| Crystal | Space group | Case | measured | Method | Remark | Theoretical band gap E_g [eV] |
|---|---|---|---|---|---|---|
| Sc2FeSn4Ge2 | I4/mmm | - | - | HISS | - | 0.00 |
| Ba3Ag3AlCd2Ge6 | F222 | - | - | optB88-vdW | - | 0.00 |
| C4N4O4Sn | P21/c | - | - | r²SCAN | - | 4.56 |
| Mn4Fe2GeSi | P-4m2 | (001) plane strained biaxially by -3.6%, remaining dimensions unchanged | - | r²SCAN | doubtful | 0.00 |
| Sc3Zr2Co2 | C2/m | 12 GPa | - | GGA-PBEsol | - | 0.00 |
| HfSnO4 | I-4m2 | - | - | HSE06 | - | 4.90 |
| C8O4Te2 | Pnnm | - | - | rVV10 | - | 0.59 |
| alpha′-CoFe | - | ε_[001] = +0.8%, uniaxial | unstrained CoFe (phase not stated): band gap 0 eV (metallic, no gap) | WC | - | 0.00 |
| Pb2Hf2ZrO8 | C2/m | - | - | HSE06 | - | 4.50 |
| TaPd | P4/nmm | ε_biax = +3% in the (001) plane | - | GGA-PBEsol | - | 0.00 |
| Ba3Al2O6 | I4/mmm | - | - | PBE0 | - | 3.78 |
| V3S2Te4 | P3m1 | keeping the Nb3S2Te4 lattice | - | vdW-DF | - | 0.00 |
| Zr2TiS6 | P-31m | - | - | LDA | - | 0.42 |
| Ti3CoS6 | R3 | R3 order with 45% unlike pairs | Co0.3333TiS2 (alloy): band gap 0 eV (a metal, no gap) | HSE06 | doubtful | 0.00 |
| Pb2Hg2S3Te | Pmmm | keeping the Cd2Hg2S3Te lattice | - | GGA-PBEsol | - | 0.00 |
| KBrCl6 | C2/m | under +4.5% shear between [100] and [010] | - | revPBE0 | doubtful: the step to a band edge, which was taken from another method's bands, may not hold here | 4.10 |
| Mn2Pt3Ni2 | Cm | - | - | GGA-PBEsol | - | 0.00 |
| Hf2ReMn3 | R-3m | - | - | optB86b-vdW | - | 0.00 |
| CdBe3S3Te | R3m | - | - | HSE06 | - | 2.20 |
| Mn5B2 | C2/c | - | - | HSE12s | - | 0.00 |
| MgMnRhPt | F-43m | - | - | LDA | - | 0.00 |
| NaBiAg2Cl6 | R3 | 6 GPa | - | evGW0@PBEsol | - | 4.83 |
| Ba9Ge4O | I4/m | ε_[001] = +0.5%, uniaxial | - | r²SCAN | - | 0.33 |
| Ni3Co4Al | P4/mmm | - | - | MS0 | - | 0.00 |